Simulation summary

compound, space group, system, theory, remark, vacuum work function [eV], experiment
Al3Cu, "R-3m, No. 166", "(010) face, 5.6 Å thick", PBEsol, -, 4.28, -
Ta2TiSi6, "C222, No. 21", "(001) face, 19.8 Å thick", PBE, -, 4.13, -
TiSi, -, "(100) film, about 10 Å thick, with Cu for the outermost Si", WC, -, 2.50, -
MnTiBa2Sb4, "I-4m2, No. 119", "(100) face, 4.4 Å thick", PBE, -, 3.96, -
FeTi, -, "slab model of the (110) surface, thickness ~8 Å, Os replacing the outermost Fe atoms", PBEsol, -, 4.91, -
HfZrN2, Pmmn, "(100) surface, 7.9 Å film", PBEsol, -, 3.87, -
TaTiGe2, "Amm2, No. 38", "(010) face, 9.0 Å thick", PBEsol, -, 3.81, -
Ag2Au3, -, "slab model of the (001) surface, film thickness ~7 Å, {110}-oriented with respect to the parent cubic axes, Cd in place of the outermost Ag", AM05, doubtful, 4.00, -
cubic zirconium nitride, -, "(110) face, 8.1 Å thick", rev-vdW-DF2, -, 3.24, ZrN (Fm-3m): work function = 3.9 eV
copper, -, "slab model of the (0001) surface, thickness ≈ 13 Å", PBE, -, 4.77, -
WMo3, R-3m, "(0001) surface, 3.7 Å film", r2SCAN, -, 4.08, -
GeNiSi, -, "slab model of the (110) surface, thickness ~8 Å, Ti replacing the outermost Si atoms", AM05, -, 3.82, -